[r²SCAN+rVV10] acetic acid adsorbed on bare InAs(110), coverage 0.64 per nm², intact: min. d(O–In), adsorbate O to surface In = 2.28 Å, maximum change in C–O bond length upon adsorption = -0.041 Å, maximum change in O–H bond length upon adsorption = 0.024 Å, maximum adsorption-induced C–C bond length change = -0.010 Å